Simulation summary

CuHg2BSe4 [I-4], (103) surface | r²SCAN | surface energy σ: 0.32 J/m2
MgCdSi2As4 [I-4] | r2SCAN+rVV10 | ρ: 4.37 g/cm³ | decomposition energy ΔEd (compound minus competing phases): -1 meV per atom | cohesive energy: 3.43 eV per atom
Lu2Ir3Si5 [Ibam] | r²SCAN | ΔHf: -0.98 eV per atom
MgSc2O4 [Fd-3m], (310) surface | r²SCAN | surface energy σ: 1.60 J/m2
Sr23PtNb4O32 [Amm2] | r²SCAN | net spin moment: 0.03 Bohr magnetons per atom
Mg3GaN [Pm-3m] | r²SCAN | elastic shear modulus: 59 GPa | Young modulus: 143 GPa
Ti3Se3S [Cm] | r2SCAN+rVV10 | weighted surface energy of the Wulff shape: 0.72 J/m2 | fractional area of the dominant set of symmetry-equivalent faces on the Wulff polyhedron: 45 % | flatness of the Wulff construction: 1.539 | elongation of the equilibrium crystal habit: 1.06 | ΔEf (5 nm particle): -1.307 eV per atom
CrVO4-type thallium(III) phosphate | HSE | theoretical smallest direct gap: 2.97 eV | theoretical band gap including spin-orbit coupling: 2.56 eV
Y4CS3 [Cmmm] | r2SCAN+rVV10 | ΔHf: -1.98 eV per atom
Ag2InBS4 [I-4] | r²SCAN | ΔHf: -0.45 eV per atom
VNi (213) surface [I41/amd] | r²SCAN | surface energy σ: 2.54 J/m2
ordered Cd0.75Zn0.25Se (110) surface [P-43m] | r2SCAN+rVV10 | electron affinity χ from a semilocal functional: 4.83 eV | semilocal ionization energy: 6.00 eV
SrV10O15 [Cmce] | r2SCAN+U (remark: the magnetic order is undecided) | largest local moment: 1.73 Bohr magnetons | saturation magnetization: 0.00 T | ferromagnetic stabilization energy relative to the lowest competing magnetic order: -58 meV per magnetic atom
SrYF5 [C2/c] | r²SCAN | elastic shear modulus: 32.1 GPa | Young modulus: 85.4 GPa
CsYHgSe3 [Cmcm] | r2SCAN+rVV10 | ρ: 5.91 g/cm³ | decomposition energy ΔEd (compound minus competing phases): -12 meV per atom | cohesive energy: 3.79 eV per atom; vs lab value: density = 5.954 g/cm³ (orthorhombic, single crystal, 153 K, calculated from X-ray cell)
columbite-type magnesium metavanadate (010) surface [Pbcn] | r²SCAN | adsorption energy (E_ads) of H2O: -1.65 eV
HfAl4C4 [P-3m1] | r²SCAN | ρ: 5.30 g/cm³ | decomposition energy ΔEd (compound minus competing phases): 12 meV per atom | cohesive energy: 6.11 eV per atom | density of states at the Fermi level: 0.13 per eV per atom
ZrS3 (zirconium trisulfide) [P21/m], (001) slab | the study of adsorption in HSE06+D4 (starting from r2SCAN+rVV10's structures) | HSE06+D4 adsorption energy of hydrogen: 1.08 eV
Ni5Pt6 [P1] | r²SCAN | ΔHf: -0.08 eV per atom
SrCa3La2Sb2O12 (1-10) surface [P1] | band alignment in G0W0 (on r2SCAN's bands) (remark: from the mean of two faces 0.4 eV apart; a learned potential puts a cut that couldn't be used 0.18 J/m² lower) | ionization energy (G0W0): 6.63 eV | G0W0 electron affinity: -0.04 eV | G₀W₀ band-edge margin for HER at pH 7: 4.06 eV | E(O2/H2O) − E_VBM (G0W0, pH 7): 1.37 eV | lower of the G0W0 driving forces for HER and OER on the most stable facet at pH 7: 1.37 eV
orthorhombic CrVO4 [Cmcm] | r2SCAN+U | theoretical smallest direct gap: 2.68 eV
RbBa2Sb5 [Cmc21] | r2SCAN+rVV10 | ΔHf: -0.81 eV per atom
Ta2CrB2 [P4/mbm] | r2SCAN+rVV10 | elastic shear modulus: 228 GPa | Young modulus: 545 GPa
CuCd2GaTe4 [I-42m] | r²SCAN | theoretical smallest direct gap: 0.76 eV